bismuth at the coincidence-lattice interface of copper (111) with the (0001) face of β-phase Si$_{3}$N$_{4}$, minimum-energy site, areal solute density 1/0.50 nm⁻², commensurate 9:1 surface cells, θ = 0°, ε(Si$_{3}$N$_{4}$) = -0.3%, -0.3%
functional: DFT-r2SCAN
remark: an idealized interface, with no sites tried inside the Si3N4
shortest Bi-Cu distance from the solute: 2.58 Å
shortest Bi-N distance from the solute: 3.20 Å
shortest Bi-Si distance from the solute: 3.40 Å
Bader charge of the Bi solute: 0.25 e
Hirshfeld magnetic moment of the Bi solute: 0.00 μB
Voronoi volume of the Bi solute: 15.7 Å³

Bi at the Cu(111)/TiN(111) coincidence interface with N-terminated TiN, minimum-energy site, areal solute density 1/0.66 nm⁻², commensurate 4:3 surface cells, θ = 30°, ε(TiN) = -2.4%, -2.4%
functional: DFT-r2SCAN
remark: an idealized interface, with no sites tried inside the TiN
shortest Bi-Cu distance from the solute: 2.64 Å
Bader charge of the Bi solute: 0.15 e
Voronoi volume of the Bi solute: 13.4 Å³

Bi at the Σ3 (111)[1-10] symmetric tilt grain boundary in fcc Cu, most stable site, one solute atom per 0.66 nm²
functional: DFT-r2SCAN
shortest Bi-Cu distance from the solute: 2.64 Å
Bader charge of the Bi solute: 0.14 e
Voronoi volume of the Bi solute: 13.3 Å³